{"compound": "Cu2FeCl4", "space_group": "I-42m", "method": "MACE-MPA-0 (machine-learned potential)", "Debye temperature from elastic constants [K]": 181.2}